S at the O position (S_O) in magnesium oxide (MgO) (charge +3, spin 1/2, about C1 symmetry, nucleus: Mg with 5 O at 1.91 to 2.17 Å and 1 S at 2.35 Å, 2.35 Å from the atom with the most spin) was studied in PBEsol on HSE06 geometries (remark: this charge is never the stable one), where its quadrupole coupling eQVzz/h of ²⁵Mg equals -4.42 MHz and its net spin on the atom (in its Voronoi cell) equals 0.012 electrons.